compound & space group & functional & Co²⁺ ⁴A_2 → ⁴T_1(F) transition energy [eV] & Co²⁺ ⁴A_2 → ⁴T_1(P) transition energy [eV] \\
\hline
rhombohedral Cd4ZnS5 & R3m & NEVPT2 & 0.682 & 2.27 \\
wurtz-stannite Ag2CdGeS4 & - & NEVPT2 & 0.773 & 2.33 \\
cubic zinc sulphide & - & NEVPT2 & 0.857 & 2.37 \\
half-Heusler LiMgP & F-43m & NEVPT2 & 0.696 & 2.24 \\
defect chalcopyrite CdAl2Te4 & - & NEVPT2 & 0.7 & 2.29 \\
tetragonal Mg2CdZnSe4 & I-42m & NEVPT2 & 0.735 & 2.29 \\
stannite-type CuZn2InS4 & - & NEVPT2 & 0.863 & 2.37 \\
rhombohedral Mg4ZnSe5 & R3m & NEVPT2 & 0.743 & 2.31 \\
AgHg2AlTe4 & I-42m & NEVPT2 & 0.678 & 2.26 \\
orthorhombic Cd2ZnTe2Se & Cmc21 & NEVPT2 & 0.684 & 2.25 \\
orthorhombic Cd3Zn2TeS4 & Imm2 & NEVPT2 & 0.741 & 2.29 \\
rhombohedral Cd4ZnTe5 & R3m & NEVPT2 & 0.582 & 2.21 \\
zinc telluride (ZnTe) & - & NEVPT2 & 0.739 & 2.29 \\
tetragonal BeCdSi2As4 & I-4 & NEVPT2 & 1.027 & 2.44 \\